Simulation summary

ScAl$_{3}$Ir$_{2}$CoNi (Cm) by SevenNet-0 (machine-learned potential) (remark: doubtful) → ΔE$_{mix}$ vs. R$\bar{3}$m Sc$_{4}$Ir$_{2}$CoNi and R$\bar{3}$m Al$_{4}$Ir$_{2}$CoNi -30.85 meV per atom